r2SCAN meta-GGA predicts that a Mn4ZrSi2(310) slab [P4_2/mnm] has a surface energy of 1.9 J/m2.
r2SCAN meta-GGA gives ZrTiCr2Ge2 [P-62m] an energy of formation of -0.5 eV/atom.
r2SCAN meta-GGA predicts that orthorhombic LiBH4 has a density of 0.70 g/cm³, an energy above competing phases of -63 meV/atom and a cohesive energy of 3.23 eV/atom. Measurements on LiBH4 (Pnma) find a density of 0.666 g/cm³.
r2SCAN meta-GGA predicts that Hf2SiO6 [P-1] has a volume of 11 Å³/atom.
r2SCAN meta-GGA predicts that LuGdO3 [Pnma] has a gain of a spin spiral over the lowest collinear order of 0.0 meV per magnetic atom, an angle from collinear of the spiral's nearest spins that turn of 0.00 ° and a twist of the spin spiral of 0 ° per nm.
r2SCAN meta-GGA predicts that InPd2F7 [P-1] has a density of 5.41 g/cm³, an energy above competing phases of 14 meV/atom and a cohesive energy of 3.63 eV/atom.
r2SCAN meta-GGA gives KCN [Pmmn] a volume of 23 Å³/atom.
r2SCAN+rVV10 gives CoRu2S6 [Pnnm] a net moment of 0.1 μB/atom.
r2SCAN meta-GGA gives a CoSi(013) slab [P2_1/c] (NM calculation) a surface energy of 2.0 J/m2.
r2SCAN+rVV10 gives the (10-10) surface of Zn11Sn3Ge4Sb2Te10 [P3m1] a surface energy of 0.8 J/m2.
r2SCAN+DMFT at 600 K with a fixed double counting gives Mn2Tc3C [P4_132] (double counting: fixed, bands: r2scan, kelvin: 600) a magnetic ions' share of the states at the poorer edge of the gap by DMFT, taken as 0 if there is no gap or a wide band sets it of 0.00 %.
r2SCAN+rVV10 predicts that ordered Sn0.5Ge0.5Te [R-3m] has a density of 6.13 g/cm³, an energy above competing phases of 46 meV/atom, a cohesive energy of 3.26 eV/atom and a states at Fermi level of 0.09 per eV per atom.